* a-InGaZnO₄ at a low density of 5.53 g/cm³, In atom (neighbours O at 2.12, 2.15 and 2.17 Å; H at 1.78 Å; nearest metal Ga at 3.34 Å; 1.78 Å from the defect) at an O vacancy with one H 2.6 Å away (charge 0; as H on metal; the missing O was bonded to 4 In; the metals nearest to the vacant site are In at 2.1 Å, In at 2.2 Å, In at 2.6 Å, In at 2.7 Å and Ga at 3.6 Å): DFT (r2SCAN) (remark: not checked against measurements; a learned potential made the glass; this method's Ga and In couplings were 30 to 70% too small in two measured radicals; the isotropic part lacks core polarization; this form is never the stable one in HSE06) a_iso(¹¹⁵In) 633 MHz, ¹¹⁵In hyperfine coupling tensor principal component (smallest in magnitude) 567 MHz, ¹¹⁵In A-tensor principal value (middle by absolute value) 567 MHz, principal value of A(¹¹⁵In) with the largest magnitude 766 MHz